Computed values

compound  symmetry  case  measured  functional  remark  result
Ag<sub>2</sub>In<sub>3</sub>Bi  Fmm2  neutral bismuth vacancy (V<sub>Bi</sub>), supercell of 36 atoms  -  DFT (PBEsol)  -  density of states within about 0.4 eV of the Fermi level 0.404 states/eV per atom
Zn2SeTe  I-42d  -  ZnSe0.5Te0.5 (alloy, F-43m): band gap = 2.3 eV  PBEsol0  -  calculated band gap 2.8 eV
BaCoS<sub>2</sub>O<sub>8</sub>  R-3  neutral cobalt vacancy (V<sub>Co</sub>), supercell of 48 atoms  -  Hartree-Fock  doubtful  calculated widest gap near the Fermi level 6.820 eV
kesterite Cu2ZnGeS4  I-4, tetragonal  Cd atom occupying a Ge lattice site, 1 in every 4 substituted  -  r2SCAN+D3(BJ)  -  substitution energy 0.6 eV